Simulation summary

| Formula | Space group | Theory | Average volume per atom [A^3/atom] |
|---|---|---|---|
| K2MnHf3S8 | R3m | r2SCAN+rVV10 | 26 |